First-principles data

FeMn₅Ge₂ (space group Amm2), applied [100]–[010] shear of +4.5% by LDA -> net magnetic moment 1.03 μB/atom